First-principles data

Within ωB97M-V//ωB97X-D3(BJ), the gas-phase reaction CoCp(CO)2 + SiH(OSiH3)3 → CoH(CO)2 + Si(OSiH3)3(cyclo[CHCHCHCHCH]) (second reactant: a molecular model of a hydride; surface modeled: silica) (remark: not checked against measurements; spin-contaminated) is found to have an enthalpic barrier at 298 K from infinitely separated reactants along the singlet reaction path of 190.2 kJ/mol. the reaction Ru(dmpd)2(g) + 7/9 O3(g) → Ru(s) + 11/6 Hdmpd(g) + 7/6 CO2(g) (Hdmpd: 2,4-dimethyl-1,3-pentadiene, dmpd: 2,4-dimethylpentadienyl) was studied in ωB97M(2) with measured sublimation enthalpies (remark: the same calculation in ωB97M-V missed its lab check), where its enthalpy of reaction at 298 K equals -6.75 eV. Within HSE06 + one-dimensional multiphonon theory, the (Ti_{Hf} + N_{i}) complex in monoclinic HfO2 [P21/c] (total magnetic moment 0 μB for q = +1 and 1 μB for q = 0, metastable configuration at q = 0) (remark: one charge is never the lowest (negative U); other routes probably dominate; such values missed their lab check badly, and real capture can be far faster) is found to have a direct NMP electron capture cross section, 300 K, charge state +1 of 6.8e-18 cm², a direct NMP electron capture cross section, 150 K, charge state +1 of 4.6e-18 cm², a direct NMP electron capture cross section, 450 K, charge state +1 of 1.5e-17 cm², an electron trapping coefficient at 300 K via direct multiphonon emission, trap charge state +1 prior to capture of 6.3e-11 cm³/s and an E_σ for electron capture near 300 K, initial charge state q = +1 of 0.04 eV. Within r2SCAN ΔSCF on r2SCAN+rVV10 geometries, an N atom (bonded to 2 C and Zr; N-C 1.45 to 1.46 Å, N-Zr 2.08 Å) of intact adsorbed Zr(NEtMe)4 on Cu(111) (clean surface) (surface coverage 0.67 nm⁻²) (remark: not checked against measurements) is found to have an initial-state part of the N 1s shift (relative to N bonded to 2 C and Zr in gaseous Zr(NEtMe)4, after adding the adsorbate-free surface's work function) of 1.52 eV. The point defect Os_{Si} in beta-Si3N4 (charge +2, spin 1, about Cs symmetry, nucleus: Si with 4 N at 1.71 to 1.80 Å, 3.26 Å from the atom with the most spin, mean of 2 alike) was studied in HSE (remark: the ground state is unsure; the isotropic part lacks core polarization), where its isotropic part of the ²⁹Si hyperfine tensor equals -5.06 MHz and its axial component b of the ²⁹Si hyperfine tensor (A∥ = a + 2b) equals -1.16 MHz. Ta(NtBu)(NEt2)3 adsorbed on bare AlN(10-10) (not dissociated, surface concentration 0.59E14 cm-2) was studied in r2SCAN+rVV10 (remark: not checked against measurements; partly dissociated, with a bond stretched by over 18%), where its ΔE_ads (negative means binding) equals -4.60 eV. Within r2SCAN on HSE06 geometries, the (In_{Ga} + V_{Ga}) complex in monoclinic Ga2O3 (charge -1, spin 1, on the Ga site with 4 O at a mean 1.84 Å and the Ga site with 6 O at a mean 2.00 Å, about Cs symmetry, nucleus: Ga with 6 O at 1.91 to 2.09 Å, 1.98 Å from the atom with the most spin, mean of 2 alike) (remark: the isotropic part lacks core polarization; in a test radical the isotropic part was over 25% off the all-electron value) is found to have an A_iso(⁶⁹Ga) of -44.9 MHz and an axial hyperfine coupling constant b of ⁶⁹Ga (with A∥ = a + 2b) of -0.25 MHz. Within rev-vdW-DF2, an interstitial F atom in the subsurface layers of the Si/Ti-terminated TiSi(210) slab (axes b < c < a, the most weakly bound atom of an adsorbed layer of 10.3 F atoms/nm² (10 per cell), with the others left on the surface, most stable site 2.15 to 4.3 Å deep) is found to have a height h of F above the top atoms of the bare surface of -4.18 Å, a distance from the fluorine atom to its nearest silicon neighbor of 1.88 Å, a distance from the fluorine atom to its nearest titanium neighbor of 2.11 Å, a distance between F and its nearest F neighbour in the adsorbed layer of 5.49 Å and an atoms-in-molecules (AIM) charge of fluorine of -0.95 e. Within DD-r2SCAN, the point defect V_{B} in c-BN (μ_tot(q = -2) = 1 μB, μ_tot(q = -3) = 0 μB) (remark: such barriers missed their lab check, and real ones can be far lower) is found to have a ΔE_b for electron capture, q = -2 (classical, from potential energy curves along the configuration coordinate) of 1.56 eV and a nonradiative electron capture barrier in the Marcus approximation, charge state -2 before capture of 1.85 eV. The O atom (of those within 4 Å) whose 1s level changes most at an O vacancy (charge +2) in amorphous phase of In-Ga-Zn-O with 1:4:1 cation stoichiometry was studied in LAK with a full core hole on r2SCAN geometries (remark: such values missed their lab check; a learned potential made the glass; most sites include a lasting rearrangement of the glass), where its O K-edge absorption centroid shift relative to the same atom without the defect, averaged over 34 sites equals -0.11 eV, its O K-edge XANES centroid shift vs. the same atom without the defect (min of 34 sites) equals -0.71 eV, its defect-induced shift of the O K-edge XAS centroid for the same atom (highest of 34 sites) equals 0.99 eV, its site-to-site variation in the centroid shift of the oxygen K-edge absorption spectrum (1σ, 34 sites) equals 0.29 eV, its ⟨ΔE_centroid⟩ (O K-edge XAS, same atom with defect minus without, mean over the 4 sites bonded to 2 Ga and 1 Zn) equals -0.16 eV and its ΔE_centroid(O K-edge), defect minus pristine at the same atom, mean of 11 sites bonded to 3 Ga equals -0.15 eV. the aqueous cleavage of the Si-Si bond of SiHF-Si on an edge of a ten-atom cage cut from silicon and capped with H, as on a (100) face (a cluster model of silicon) by HF2⁻ with NH4⁺ (3 further explicit waters, etchant at 1 mol/L, its parts already together, associative path) was studied in r2SCAN-D4/SMD//B3LYP-D4 (remark: this method missed its lab check; the change with temperature is unreliable), where its log10 of the Eyring rate constant per bond (s⁻¹) at 80 °C and 1 M preassociated etchant equals 2.6. Within ωB97M-V//ωB97X-D3(BJ), the protonolysis reaction TaH(CH3)2Cl2(g) + H2(g) → TaH2(CH3)Cl2(g) + CH4(g) (remark: this method missed its lab check on activation energies) is found to have an enthalpic barrier at 298 K from infinitely separated reactants along the singlet reaction path of 92.2 kJ/mol.